Formula & System & Theory & Remark & Result \\
\hline
the gas-phase reaction Al(C2H5)Cl2 → Al(CH2)Cl2 + CH3 & - & rev-vdW-DF2//PBE0-D3(BJ) & not checked against measurements & Δ$_r$H(298 K) 347.1 kJ mol⁻¹ \\
tetragonal (P42/nmc) Hf$_{0.5}$Zr$_{0.5}$O$_2$:La with La at a cation-site fraction of 12.5% and compensating V_O at an O-site fraction of 3.12% & Hf$_{14}$Zr$_{14}$La$_4$O$_{62}$ SQS supercell, one configuration, matched to the polar phase's (001) plane at 0% biaxial strain, own lowest-energy orientation & r2SCAN+rVV10 & the tetragonal cell is distorted, and is tetragonal only on average & effective CN of La 7.5; average bond length of La 2.442 Å; effective CN of Hf 6.6; average bond length of Hf 2.136 Å; effective CN of Zr 6.6; average bond length of Zr 2.157 Å \\
reactant complex of the gas-phase abstraction Ir(EtCp)(cod) + OH → Ir(cyclo[C(CHCH3)CHCHCHCH])(cod) + H2O & doublet; cod: 1,5-cyclooctadiene & r2SCAN-D4//ωB97X-D3(BJ) & not checked against measurements & relative enthalpy ΔH at 298 K (isolated reactants taken as zero) -140.1 kJ mol⁻¹ \\
the reaction NH3* → NH2* + H* on Si-terminated PtSi(011) (axes b < a < c) & - & optB88-vdW//rev-vdW-DF2 & not checked against measurements & reaction energy with each species adsorbed separately -0.67 eV \\